We ran WC on Hf substituting for Nb in Li2NbBiO6 (space group R3) (1 in 4) and found that its net spin magnetisation per cell is 0.988 Bohr magnetons and its largest atomic spin magnetic moment is 0.115 Bohr magnetons.

When a (001) film of cobalt (Co) (thickness ≈ 9 Å) is calculated with RPBE, the electron work function is 4.5 eV.

When Sn replacing Al (Sn_Al) (next to 11 Al, 2 Cu and 2 Ir) in IrPtCu2Al8 (space group C222) (sublattice concentration 1/24) is calculated with PET-OMAD-S (machine-learned potential), the substitution energy E_sub is 0.5 eV.

We ran r²SCAN on neutral H in an interstitial position (H_i) in LaAu (space group Cmcm) (La-rich chemical potentials, 24 atoms per supercell, biaxial ε∥ = -0.5% in (001)) and found that its formation energy is -0.5 eV.

We ran HSE06 on a PNbS4(100) slab (space group I-4) (5.6 Å slab) (remark: doubtful: the cells may differ in a second way, such as a distortion that only some of them made, so their differences needn't come from the stated change) and found that its computed minimum direct band gap is 1.948 eV.

We ran PBEsol on a neutral O vacancy (Vac_O) (next to 1 Co, 3 Li and 2 V) in Li3Co2VO6 (space group C2/m) (24-site supercell) and found that its average displacement of first-nearest-neighbor atoms away from the defect site is 0.045 angstrom and its greatest distance moved by any host atom is 0.136 angstrom.

We ran PBE on neutral H in an interstitial position (H_i) in Hf5CN4 (space group I4/m) (supercell size: 30 atoms, reference: pure elements) and found that its formation energy is 1.5 eV.

When a Pb4SnS3Te2(010) slab (space group I4mm) (9.3 Å slab) is calculated with r²SCAN, the electron affinity is 3.5 eV.

We ran WC on a GaInO3(11-20) slab (space group R3c) (5.3 Å slab) (remark: doubtful: it includes the strain energy of another functional's geometry) and found that its surface energy is 1.3 J/m².

We ran PBEsol on the (100) surface of Li2ScInO4 (space group I-4m2) (10.6 Å film) and found that its electron affinity is 2.7 eV.

We ran LDA on a sheet of HfZrSe2Te2 (space group Pm) (layer number N = 1) (remark: doubtful) and found that its electron work function is 5.1 eV.

We ran HSE06 on P replacing Sb (P_Sb) in Ca4In4SbAs3 (space group R3m) (sublattice concentration 1/4) and found that its computed ε(lowest unoccupied) − ε(highest occupied) is 0.068 eV.